{"compound": "mitscherlichite (K2CuCl4·2H2O)", "method": "r2SCAN+U", "EFG Vzz (H) [×10²¹ V/m²]": 3.43, "η of the EFG at H": 0.15, "absolute value of eQV_zz/h at the hydrogen nucleus [MHz]": 0.237, "highest nuclear quadrupole resonance frequency of hydrogen [MHz]": 0.186}
{"compound": "Y4SiSe2S", "space_group": "No. 10", "method": "r2SCAN", "second-order elastic constant C46 [GPa]": 21.1}
{"compound": "Ga2SbP", "space_group": "No. 115", "method": "r2SCAN+rVV10 shifted to the HSE06 gap", "n∞": 3.40, "ion-clamped dielectric constant": 11.5, "refractive index at 589 nm": 3.93, "birefringence in the long-wavelength limit": 0.058, "birefringence Δn at 589 nm": 0.020, "photon energy at which the direct absorption coefficient reaches 1 μm⁻¹ [eV]": 1.02}
{"compound": "NaCaNpCl6", "space_group": "No. 163", "method": "r2SCAN+U", "net spin moment [μ_B/atom]": 0.44}